First-principles data

WC predicts that the tetragonal CaCu₂As₂(100) surface (space group P4/nmm) (4.1 Å film) has a work function of 4.06 eV. HSEsol gives the (100) surface of Ir2Si (space group Pnma) (10.5 Å film) a theoretical band gap of 0.00 eV. sX-LDA predicts that monoclinic Rb₆TaNbSe₆Te₂ (space group Cm) (remark: doubtful: it includes the strain energy of another functional's geometry) has an energy of mixing from Rb3NbSe3Te and Rb3TaSe3Te in the Cmc21 structure of 0.040 meV/atom. MS-PBEl predicts that trigonal Ta₃W₂Mo₂P₇ (space group P3m1) has a density of states within about 0.4 eV of the Fermi level of 0.346 states/eV per atom. mTASK predicts that La incorporated on the Zr sublattice in orthorhombic ZrNbO₄F (space group P222₁) (1 in 4) has a theoretical widest gap near the Fermi level of 4.190 eV and a theoretical gap between filled and empty levels of 0.000 eV. r2SCAN predicts that a neutral vacant Te site in tetragonal Cs₂TeCl₄I₂ (space group I4/mmm) (36-atom cell, from the pure elements) has a formation energy of 4.76 eV. HISS predicts that 5H-CaAlSi (space group P6̄m2) has a density of states within about 0.4 eV of the Fermi level of 0.244 states/eV per atom. PBEsol predicts that Ge substituting for C in Si11C (space group P3m1) (1 in 4) has a substitution energy of -2.78 eV. r2SCAN predicts that Cd incorporated on the Zn sublattice in monoclinic SrZnOTe (space group P2₁) (1 in 8) has a substitution energy of 0.39 eV. r²SCAN+D3(BJ)-ATM predicts that a neutral Zn-on-Pd antisite defect in rhombohedral Sr₂PdZn (space group R3m) (28-atom cell, from the pure elements) has a formation energy of 1.13 eV. r2SCAN predicts that a neutral La vacancy in La2Ni4AgP3 (space group P-4m2) (30-atom cell, from the pure elements) (remark: doubtful: it includes the strain energy of another functional's geometry) has a formation energy of 4.18 eV. HSE06+D3(BJ) gives P substituting for S (next to 3 W) in WMoS2Te2 (space group P21/m) (1 in 8) a density of states within about 0.4 eV of the Fermi level of 0.271 states/eV per atom. PBEsol predicts that Cd incorporated on the Al sublattice (5-fold site) in tetragonal BaAl₄ (space group I4/mmm) (under -1.5% of biaxial strain in the (001) plane, 1 in 20) has a substitution energy of -0.06 eV. EAM (force field) predicts that trigonal Co₂Ag (space group P3̄m1) (remark: without LO-TO splitting) has a highest zone-center phonon frequency of 305 cm-1. PBEsol gives rhombohedral GaP (gallium monophosphide) (space group R3̄m) a theoretical widest gap near the Fermi level of 0.689 eV and a theoretical gap between filled and empty levels of 0.689 eV. As measured, GaP (F-43m) has a band gap of 2.26 eV (approximate). LDA gives the trigonal MgAu₂ZnAl(112̄0) surface (space group P3m1) (4.4 Å film) a theoretical band gap of 0.00 eV. r2SCAN predicts that tetragonal Al₂PN (space group P4/mmm) has a density of states within about 0.4 eV of the Fermi level of 0.143 states/eV per atom and an energy of mixing from AlN and AlP in the Fm-3m structure of 648.4 meV/atom. PBEsol predicts that tetragonal Y₂ZrAs₃ (space group I4/mmm) has a density of states within about 0.2 eV of the Fermi level of 0.286 states/eV per atom, a shear modulus (Hill average) of 61.64 GPa, a Young's modulus (Hill average) of 152.6 GPa, an elastic constant C11 of 172.9 GPa, an elastic constant C12 of 91.08 GPa and an elastic constant C13 of 24.95 GPa. r2SCAN gives Ta incorporated on the Sr sublattice in cubic perovskite strontium ferrate(IV) (1 in 7) a density of states within about 0.4 eV of the Fermi level of 0.195 states/eV per atom, a spin polarisation near the Fermi level of 3.40 %, a net spin moment of the cell of 30.77 μB and a largest spin moment on one atom of 3.661 μB. PET-MAD-S 1.6 (machine-learned potential) predicts that Rh2AgZn3 (space group Cmmm) has a volume of 13.8 Å³/atom. HSE06+D3(BJ) predicts that neutral interstitial Li in rhombohedral TiP₂S₆ (space group R3) (36-atom cell) has a theoretical widest gap near the Fermi level of 1.379 eV, a theoretical gap between filled and empty levels of 0.204 eV, a net spin moment of the cell of 1 μB and a largest spin moment on one atom of 0.290 μB. HSE06+D3(BJ) predicts that P incorporated on the Te sublattice in tetradymite (Bi₂Te₂S) (1 in 14) has a substitution energy of 1.64 eV. r2SCAN predicts that tetragonal Nb₁₄MoIn (space group P4/mmm) has a lattice constant a of 6.614 Å and a lattice constant c of 6.604 Å. PBEsol+D3(BJ) gives Na incorporated on the Ca sublattice in brownmillerite C2A (1 in 8) (remark: doubtful: the moment doesn't fit the electron count, so bands are partly filled on this k-mesh) a theoretical widest gap near the Fermi level of 3.705 eV and a theoretical gap between filled and empty levels of 0.000 eV. HSE06 gives a neutral vacant Ag site in orthorhombic Cs₃AgF₄ (space group Immm) (32-atom cell, from the pure elements) (remark: doubtful: it includes the strain energy of another functional's geometry) a formation energy of 0.93 eV. LDA gives Bi incorporated on the P sublattice in chalcopyrite cadmium germanium diphosphide (1 in 16) (remark: doubtful: it includes the strain energy of another functional's geometry) a substitution energy of 1.15 eV. PBEsol gives orthorhombic Ca₅NbN₄F₂ (space group Amm2) a density of states within about 0.4 eV of the Fermi level of 0.205 states/eV per atom. r2SCAN gives the trigonal Mg₆Ir₂Ag(112̄0) surface (space group P3̄m1) (9.1 Å film) a surface energy of 1.11 J/m2. LDA predicts that triclinic Li₂TlMnBr₆ (space group P1̄) (remark: doubtful: it includes the strain energy of another functional's geometry) has a formation energy of -1.32 eV/atom. r²SCAN+D3(BJ) gives Sc incorporated on the Sn sublattice in LN-type zinc tin trioxide (1 in 8) a theoretical widest gap near the Fermi level of 2.369 eV and a theoretical gap between filled and empty levels of 0.000 eV. Measurements on undoped ZnSnO3 (R3c) find a band gap of 3.4 eV. HSE06 predicts that orthorhombic Y₂RhNi₃Ga₄ (space group C222) has a density of states within about 0.4 eV of the Fermi level of 0.465 states/eV per atom. r2SCAN predicts that Ti incorporated on the Cu sublattice in 3R-LaCuO₂ (1 in 8) has a lattice constant a of 3.855 Å, a lattice constant c of 17.01 Å, a mean distance from the doped site to its 2 nearest neighbours of 1.895 Å and a change in volume per atom of 0.825 %.